Calculated properties

Crystal; Space group; Case; Functional; Result
Zr2Te; C2/m; neutral Zr vacancy (next to 5 Te and 8 Zr), 36-atom cell; HSEsol; density of states within about 0.4 eV of the Fermi energy 0.531 states/eV per atom
AgCuSr6; No. 163; Pt-for-Ag substitution (Pt_Ag), 1 in 4; SOGGA; density of states within about 0.4 eV of the Fermi energy 0.891 states/eV per atom
NbNi2Si2; I4/mmm; (100) surface, 3.6 Å film; HSE06; electron work function 4.45 eV
ZrSb; Cmcm; (010) surface, 5.2 Å film; HSE06; density of states within about 0.2 eV of the Fermi energy 0.600 states/eV per atom